First-principles data

Formula  Space group  Case  Method  Remark  Result
H₂/Mo(110) adsorption system  -  -  RPBE//rev-vdW-DF2  the same calculation in rev-vdW-DF2 missed its lab check on binding energies  harmonic free energy of adsorption at 10 Pa and 200 °C 0.73 eV; harmonic free energy of adsorption at 10 Pa and 300 °C 0.93 eV; harmonic free energy of adsorption at 10 Pa and 400 °C 1.12 eV
(112̄0) 180° domain wall in wurtzite ZnSe  -  inversion domain wall, armchair type  LDA on r2SCAN+rVV10 geometries  not checked against measurements  domain wall energy density 181.9 mJ/m²; domain-wall motion barrier per unit wall area 139.3 mJ/m²
HCHO/IrAl(110) with mixed Al/Ir termination  -  -  r2SCAN+rVV10//rev-vdW-DF2  the same calculation in rev-vdW-DF2 missed its lab check on binding energies  harmonic free energy of adsorption at 10 Pa and 200 °C -0.23 eV; harmonic free energy of adsorption at 10 Pa and 300 °C 0.03 eV; harmonic free energy of adsorption at 10 Pa and 400 °C 0.30 eV
zinc-blende GeSi  F-43m  W on Si's site, ordered model, neutral, 2 unpaired electrons, 1e20 defects/cm³  HSE06 (partly with r2SCAN force constants) + T-matrix and Boltzmann transport  the same calculation in r2SCAN missed its lab check; leaves out scattering by the defect's spin or reorientation; from a small supercell, whose images affect the defect strongly; the real, disordered material conducts heat much less well  lattice thermal conductivity (T = 300 K, boundary mean free path Λb = 20 nm) 7.53 W m-1 K-1; lattice thermal conductivity (T = 300 K, boundary mean free path Λb = 100 nm) 14.2 W m-1 K-1; lattice thermal conductivity (T = 300 K, boundary mean free path Λb = 1000 nm) 22.0 W m-1 K-1
gas-phase reaction SiMe3(NEt2) + HF → SiMe3F + HNEt2  -  -  ωB97M(2)//PBE0-D3(BJ)  not checked against measurements  reaction enthalpy at 298 K -98.3 kJ mol⁻¹
tungsten-doped TiO₂ (anatase) with titanium vacancies (Ti sites per 8 f.u.: 2 substituted, 1 empty)  -  relaxed to zero stress, lowest-energy configuration sampled, SG P2, axes as in ideal anatase, a ≤ b  r2SCAN+rVV10  not checked against measurements; the cell is polar, so this may be a frozen ferroelectric's response; includes local shifts around the defects  formal-charge ionic polarization 5.1 μC cm⁻²
clean (100)-oriented TiN surface  -  C atom (bonded to 3 H and N; one of 2 alike) of intact adsorbed 1,3-dimethylimidazol-2-ylidene, surface coverage 0.86 nm⁻²  r2SCAN on r2SCAN+rVV10 geometries  -  net Bader charge of the carbon atom in the ground state 0.37 e
Si(100)-(2×1):F with one F on each dimer atom  -  etch step (*Ge)2SiF2 + F2(g) → (*Ge)SiF3 + *GeF (F2 breaking the Si-Ge back bond; once the site has reacted with 1 F2; Ge in place of two of the site's Si neighbours), A = 1.18 nm² per surface cell  r2SCAN+rVV10  -  ΔZPE of adsorption before reaction 0.02 eV; zero-point vibrational energy correction to the reaction energy, separated reactants to product 0.07 eV
the reaction CH2NH* → CH2* + NH* on Ir(111)  -  -  harmonic transition-state theory on optB88-vdW//rev-vdW-DF2  the same calculation in rev-vdW-DF2 missed its lab check on barriers  200 °C forward rate constant, log10(k/s⁻¹) -0.2; 300 °C forward rate constant, log10(k/s⁻¹) 2.2; 400 °C forward rate constant, log10(k/s⁻¹) 4.0; log10 of the backward rate constant in site⁻¹ s⁻¹ at 300 °C and unit coverages 0.7; log10 of the reactive sticking coefficient at 300 °C -0.8
bare Cu(100)  -  ordered monolayer of the phosphonic acid C10H6F17O3P (R-PO(OH)2 → RPO3H* + ½ H2, R = 1H,1H,2H,2H-perfluorodecyl), 2.63 molecules per nm², 1 per cell  optB88-vdW on rev-vdW-DF2 geometries  this kind of calculation missed its lab check; such changes were mostly too negative; noisy by about 0.05 eV  work function difference (coated minus uncoated) 0.31 eV
amorphous Al2O3 with 7.2 F per nm²  -  C atom (bonded to 3 H and Ga, and to Al of the surface) of intact adsorbed GaMe3, coverage 0.90 per nm²  HSE06 ΔSCF on r2SCAN+rVV10 geometries  its lab check passed, but had no case like this; one small patch, and a learned potential made the glass; the surface is metastable, as it has a lower form; at best metastable, as a reacted form is lower; a bond of the surface opens  C 1s XPS peak position on a binding-energy scale zeroed at the adsorbate-free surface's vacuum level and calibrated with one measured line 290.77 eV
amorphous SiO₂ surface with 1.4 free OH/nm²  -  etch step (*O)2SiF2 + HF(g) + HF(g) → (*O)SiF3 + *OH + HF(g) (HF breaking the Si-O back bond, with a second HF as the proton's relay; once the site has reacted with 1 HF), Si center, neighbors before reaction F (1.58 Å), F (1.58 Å), O (1.59 Å) and O (1.60 Å), scission of the 1.60 Å bond, 1.45 nm² cell  transition-state theory on HSE06-D3(BJ)//r2SCAN+rVV10  r2SCAN+rVV10 missed its lab check on barriers; a lower adsorbed state, with the proton already passed, may exist; one patch of a glass that a learned potential made; one site of one small amorphous model; the surface is metastable, as it has a lower form  log10 of the forward rate constant (s⁻¹) at 25 °C, starting from the adsorbed reactant 1.4; log10 of the forward rate constant (s⁻¹) at 250 °C, starting from the adsorbed reactant 5.7; log10 of the forward rate constant (s⁻¹) at 600 °C, starting from the adsorbed reactant 8.0
clean amorphous InGaZnO₄  -  O atom (bonded to C, and to Zn of the surface) of intact adsorbed CO2, surface coverage 0.86 nm⁻²  HSE06 ΔSCF on r2SCAN+rVV10 geometries  its lab check passed, but had no case like this; one small patch, and a learned potential made the glass; a bond of the surface opens  O 1s XPS peak position on a binding-energy scale zeroed at the adsorbate-free surface's vacuum level and calibrated with one measured line 538.00 eV; O 1s binding energy shift relative to the substrate peak 1.95 eV
single Ir atom inserted into an amorphous SiN:H network with 20 at.% H  -  +1 charge state, Fermi level at the middle of the gap, averaged over supercells using the most stable site in each  HSE06 on r2SCAN geometries  not checked against measurements; the glass is a bond-switching model; the glass settled further in some cells  solution energy with a gas-phase Ir atom as reference -4.77 eV
bare (110) face of tungsten  -  inhibitor layer of butylphosphonic acid (bound by BuPO3H2 → PC4H10O3* + ½ H2), slab cell with a surface area of 1.48 nm²  optB88-vdW//r2SCAN+rVV10  r2SCAN+rVV10 missed its lab check on layers' densities and losses; its electronic state is in doubt  saturation coverage θ_sat (filled until no sites remain or further molecules gain over 2.0 eV less than the first) 5.4 molecules per nm²
amorphous Si₃N₄ with NH₂ and NH surface densities of 4.3 and 4.3 nm⁻²  -  etch step (*N)2SiF2 + HF(g) + H2O(g) → (*N)SiF3 + *NH + H2O(g) (HF breaking the Si-N back bond, with H2O as the proton's relay; once the site has reacted with 1 HF), Si center, neighbors before reaction F (1.59 Å), F (1.61 Å), N (1.73 Å) and N (1.75 Å), scission of the 1.73 Å bond, 1.16 nm² cell  HSE06-D3(BJ)//r2SCAN+rVV10 with a ωB97M-V cluster correction  r2SCAN+rVV10 missed its lab check on barriers; its edge-sharing tetrahedra may be unusually reactive; one patch of a glass that a learned potential made; one site of one small amorphous model; the surface is metastable, as it has a lower form  Ea (from the adsorbed state) 1.38 eV; transition state energy ETS referenced to the free reactants 0.37 eV; backward activation energy Ea,b (adsorbed products as reference) 1.07 eV
*CH₃OH → *CH₂OH + *H over Rh(111)  -  -  RPBE//rev-vdW-DF2  -  forward barrier Ea,fwd, referenced to the adsorbed reactant 0.89 eV; ETS relative to the gas-phase reactant 0.86 eV
adsorbate-free rutile GeO₂(110)  -  etch step HCl(g) → Cl (on 1 Ge) + H (on 1 O) (HCl splitting its H-Cl bond, starting over Ge and O), 1.07 nm² slab model  r2SCAN+rVV10  not checked against measurements; sensitive to the slab's thickness  energy change on forming the product from the separated reactants -1.87 eV
a Ge dangling bond (backed by two Si and one Ge) near the interface of SiO2 on relaxed Si0.5Ge0.5(001)  -  0.9 Å into the Si0.5Ge0.5 from interface 1, total charge 0, reaction: Ge• + H2O → Ge-OH + H  r2SCAN+rVV10 + transition-state theory with a kT/h prefactor  one path at one site in one model; the released atom ends up bonded, not free; the products have a lower arrangement; not checked against measurements  base-10 logarithm of the reverse rate constant (s⁻¹) including zero-point energy at 125 °C 8.5; base-10 logarithm of the reverse rate constant (s⁻¹) including zero-point energy at 400 °C 10.5
formation of Ni(CH₂CHCH₂)* and cyclo[CCHCHCHCH]* from Ni(cyclo[CCHCHCHCH])(CH₂CHCH₂)* on the NiSi₂(111) surface terminated by Si atoms  -  -  harmonic transition-state theory on r2SCAN+rVV10//rev-vdW-DF2  the same calculation in rev-vdW-DF2 missed its lab check on barriers; the barrier may be far too high, as the path may not begin at the reactant's lowest pose  200 °C forward rate constant, log10(k/s⁻¹) 5.9; 300 °C forward rate constant, log10(k/s⁻¹) 7.4; 400 °C forward rate constant, log10(k/s⁻¹) 8.4; log10 of the backward rate constant in site⁻¹ s⁻¹ at 300 °C and unit coverages 2.6
reaction [RuCl2(CO)3]2(g) + 5/3 Si3H8(g) → Ru2Si3(s) + 2 SiCl2(g) + 6 CO(g) + 20/3 H2(g)  -  -  r2SCAN+rVV10//rev-vdW-DF2  this method missed its lab check, putting depositions too far uphill  E_elec(products) − E_elec(reactants) 3.14 eV; free energy change of the reaction at 200 °C, 1 bar of each gas -4.94 eV; free energy change of the reaction at 300 °C, 1 bar of each gas -6.46 eV; free energy change of the reaction at 400 °C, 1 bar of each gas -7.97 eV
the aqueous cleavage of the B-O bond of B(OH)2-OSi(OH)3 (a cluster model of borosilicate glass) by NH3  -  3 further explicit waters, etchant at 1 mol/L, associative path  ωB97M-V/SMD//B3LYP-D4  this method missed its lab check  Eel(product complex) − Eel(separated reactants) -64.8 kJ mol⁻¹
first transition state in the aqueous cleavage of the Si-Si bond of Si(SiH3)2(OH)-SiH3 (a cluster model of silicon) by NH3  -  3 further explicit waters, etchant at 1 mol/L, direct path with no adduct; at this point: Si-N forms and Si-Si breaks  B3LYP-D4/C-PCM  -  d(Si–Si) for the bond to the leaving group 3.596 Å; magnitude of the imaginary wavenumber 68 1/cm; interatomic distance r(Si-N) for the developing bond 1.886 Å; entering group–reaction centre–leaving group angle 169 °
rock salt Al0.75Sc0.25N with Y on 2.08% of the cation sites  -  stress-free, one quasi-random Al35Sc12YN48 cell  HSE06 on r2SCAN+rVV10 geometries  this method missed its lab check  calculated VBM–CBM gap (counting any defect levels) 2.70 eV
amorphous oxide of Ga and Zn in the atomic ratio 5:1  -  H atom (neighbours Ga at 1.59 Å (which has 3 O), Ga at 1.86 Å (3 O); nearest O at 2.35 and 2.47 Å) at an O vacancy holding one H (charge 0; as H on metal; the missing O was bonded to 3 Ga; nearest metals Ga at 1.8 Å, Ga at 1.9 Å, Ga at 2.3 Å, Ga at 2.9 Å and Ga at 3.3 Å)  HSE06 on r2SCAN geometries  a learned potential made the glass; this form is never the stable one in HSE06  s-orbital spin population in the atom's PAW sphere 0.000 electrons
AlI3 adsorbed on Al-terminated Al3Ti(110)  -  -  RPBE//rev-vdW-DF2  the same calculation in rev-vdW-DF2 missed its lab check on binding energies; some starts fell apart, so it may be short-lived  harmonic free energy of adsorption at 10 Pa and 200 °C -0.02 eV; harmonic free energy of adsorption at 10 Pa and 300 °C 0.24 eV; harmonic free energy of adsorption at 10 Pa and 400 °C 0.50 eV
Ta(CH3OH)(CH3O)2(NH) adsorbed on N-terminated ε-TaN(10-11)  -  -  RPBE//rev-vdW-DF2  the same calculation in rev-vdW-DF2 missed its lab check  E_form (ref. Ta(s), CH₄(g), H₂O(g), NH₃(g), H₂(g)) -0.21 eV
gas-phase dissociative ionization e⁻ + n-C6H14 → CH3CH2CHCH2CH2CH3⁺ + H + 2 e⁻  -  parent molecule: hexane  ωB97M-V//ωB97X-D3(BJ)  -  0 K thermochemical threshold energy 11.03 eV
loss of one H atom from adsorbed CH₃CHNCH₃ to the surface, forming CH₃CNCH₃* and H*, on Al-terminated RuAl(100)  -  -  rev-vdW-DF2  this method missed its lab check  forward barrier Ea,fwd, referenced to the adsorbed reactant 0.44 eV; ETS relative to the gas-phase reactant -0.99 eV
hydrolytic cleavage of the silicon–oxygen bond of the SiO₂ model compound Si(OSiH₃)₂(OH)-OSiH₃ facilitated by aqueous H₂SO₄  -  microsolvated by 3 additional H2O, c(preassociated etchant) = 1 mol/L, associative path  r2SCAN-D4/SMD//B3LYP-D4  this method missed its lab check; in ωB97M-V/SMD it lies below a neighboring minimum, so is no barrier from that side  TS2 free energy referenced to the free reactants (H-transfer step, T = 25 °C) 62.7 kJ mol⁻¹
free-standing (010) slab of monoclinic (P21/c) Hf₀.₅Zr₀.₅O₂ with 6 cation layers  -  alternating Hf/Zr layers, coverage of 2 H₂O per 27 Å² surface cell on each side  r2SCAN+rVV10  not checked against measurements; sensitive to the arrangement of H; the k-mesh can miss a band edge  energy from the valence band maximum to the vacuum level (average of both surfaces) 6.08 eV; mean electron affinity of the two faces 1.68 eV; calculated VBM–CBM gap (counting any surface states) 4.40 eV
pseudomorphic Ni on monolayer h-BN  -  1 monolayer  r2SCAN+rVV10  -  work function (WF) 4.59 eV; d_min(first layer–N_sub) 2.94 Å; mean Bader charge per first-layer atom 0.01 e; unsigned Hirshfeld spin moment per atom in the outermost layer 0.95 μ_B; top-layer d-band centroid relative to the Fermi energy -1.84 eV